Computed values

PBEsol on HSE06 geometries predicts that interstitial Mo in 4H-SiC (P63mc) (4H polytype, charge +2, spin 1, about Cs symmetry, nucleus: Mo with 6 C at 2.13 to 2.30 Å and 6 Si at 2.20 to 2.57 Å, part of the defect and with the most spin) (remark: not checked against measurements; the ground state is unsure) has an eQV_zz/h for ⁹⁵Mo of -3.35 MHz.
HSE06 hybrid DFT gives molybdenum at the zirconium position (Mo_Zr) in monoclinic ZrO2 (P21/c, #14) (charge +1, spin 1/2, about C1 symmetry, nucleus: Mo with 7 O at 1.88 to 2.31 Å, part of the defect and with the most spin) (remark: not checked against measurements) an eQV_zz/h for ⁹⁵Mo of 10.5 MHz and a η of 0.29.